Simulation summary

HSE06 ΔSCF on r²SCAN+rVV10 geometries run on hydroxylated monoclinic ZrO2(-111), with 4.5 bridging OH per nm², N atom (in C16H41HfN4; bonded to 2 C and Hf; N-C 1.46 to 1.47 Å, N-Hf 2.03 Å) of reacted Hf(NEt2)4 (turned into C16H41HfN4 (with H from the slab, on O)), coverage 0.56 per nm² (remark: its lab check passed, but had no case like this; other products may be lower) finished: E_B(N 1s) (adsorbate-free surface E_vac = 0, calibrated to one experimental line) = 402.30 eV
PBEsol ΔSCF on r²SCAN+rVV10 geometries run on bare TiN (100) substrate, surface N atom (bonded to 5 Ti, and to B of the adsorbate; level with the adsorbate-free surface's top heavy atom) beside the adsorbed product of the step BCl3 → BCl2* + Cl*, coverage = 0.86/nm2 (remark: its lab check passed, but had no case like this; the product may have lower forms) finished: N 1s core-level binding energy relative to E_F (calibrated against one experimental peak) = 397.73 eV, ΔBE(N 1s) vs. the substrate peak = 0.29 eV
PBEsol ΔSCF on r²SCAN+rVV10 geometries run on (101)-oriented α-cristobalite SiO2 with a single-silanol surface concentration of 4.9 × 10¹⁴ cm⁻², N atom (in a molecule with no bond to the surface; bonded to H and 2 C; accepting an H bond from O) of intact adsorbed HNEt2, coverage = 0.61/nm2 (remark: its lab check passed, but had no case like this; at best metastable, as a reacted form is lower) finished: E_B(N 1s) (adsorbate-free surface E_vac = 0, calibrated to one experimental line) = 405.29 eV
r²SCAN ΔSCF on r²SCAN+rVV10 geometries run on uncovered, distorted (100) face of TaN in its cubic phase, N atom (bonded to 2 H and N, and to Ta of the surface; one of 2 alike) of intact adsorbed N2H4, coverage = 0.65/nm2 (remark: its lab check passed, but had no case like this; the thin slab distorts; the surface is metastable, as it has a lower form; the slab is probably too thin, so it may be 0.4 eV off) finished: N 1s core-level binding energy relative to E_F (calibrated against one experimental peak) = 401.87 eV, ΔBE(N 1s) vs. the substrate peak = 3.45 eV, N 1s CLS in the initial-state approximation, relative to the substrate peak = 2.25 eV, final-state component of the N 1s CLS (referenced to the substrate line) = 1.20 eV
PBEsol ΔSCF on r²SCAN+rVV10 geometries run on HfO2(-111) (monoclinic, clean surface), N atom (in C9H17N2Zr; bonded to 2 C and Zr, and to Hf of the surface; one of 2 alike) of the adsorbed product of the step ZrCp(NMe2)3 → Zr(C5H5)(NMe2)2* + NMe2*, coverage = 0.76/nm2 (remark: its lab check passed, but had no case like this; the product may have lower forms) finished: E_B(N 1s) (adsorbate-free surface E_vac = 0, calibrated to one experimental line) = 403.66 eV
PBEsol ΔSCF on r²SCAN+rVV10 geometries run on bare AlN (10-10) substrate, surface N atom (bonded to 3 Al, and to Ta of the adsorbate; 0.1 Å above the adsorbate-free surface's top heavy atom; one of 2 alike) beside intact adsorbed TaCl5, coverage = 1.08/nm2 (remark: its lab check passed, but had no case like this; partly dissociated, with a bond stretched by over 18%; at best metastable, as a reacted form is lower) finished: E_B(N 1s) (adsorbate-free surface E_vac = 0, calibrated to one experimental line) = 401.88 eV, ΔBE(N 1s) vs. the substrate peak = 0.53 eV
r²SCAN ΔSCF on r²SCAN+rVV10 geometries run on clean β-Si3N4(0001) slab, N atom (bonded to H, C and Si, and to Si of the surface; donating an H bond to N; N-C 1.56 Å, N-Si 1.93 Å, N-surface Si 1.86 Å) of intact adsorbed SiH2(NHtBu)2, coverage = 0.67/nm2 (remark: its lab check passed, but had no case like this; the surface is metastable, as it has a lower form; partly dissociated, with a bond stretched by over 18%; at best metastable, as a reacted form is lower) finished: E_B(N 1s) (adsorbate-free surface E_vac = 0, calibrated to one experimental line) = 404.72 eV, ΔBE(N 1s) vs. the substrate peak = 2.08 eV, N 1s CLS in the initial-state approximation, relative to the substrate peak = 1.85 eV, final-state component of the N 1s CLS (referenced to the substrate line) = 0.23 eV
r²SCAN ΔSCF on r²SCAN+rVV10 geometries run on a-InGaZnO4 functionalized with OH at 6.9 groups/nm², N atom (in C4H13N2OZr; bonded to 2 C and Zr, and to Ga of the surface) of the adsorbed product of the step O-Zr(NMe2)3* + H2O → O-Zr(NMe2)2(OH)* + HNMe2 (earlier: Zr(NMe2)4 binds at O-H and loses NMe2 as HNMe2), coverage = 0.86/nm2 (remark: its lab check passed, but had no case like this; one small patch, and a learned potential made the glass; the surface is metastable, as it has a lower form; the product may have lower forms) finished: E_B(N 1s) (adsorbate-free surface E_vac = 0, calibrated to one experimental line) = 403.51 eV
RPBE ΔSCF on r²SCAN+rVV10 geometries run on bare (0001)-oriented cobalt surface, N atom (bonded to 3 C; one of 2 alike) of intact adsorbed 1,3-dimethylimidazol-2-ylidene, coverage = 1.19/nm2 (remark: its lab check passed, but had no case like this; the hole is probably overscreened in this small cell) finished: N 1s core-level binding energy relative to E_F (calibrated against one experimental peak) = 400.59 eV